## fcc Nb
r2SCAN meta-GGA results
remark: doubtful: it includes the strain energy of another functional's geometry
energy relative to the bcc structure: 328.9 meV/atom

## In (Fm-3m)
PBEsol+D3(BJ) results
energy relative to the bcc structure: -15.88 meV/atom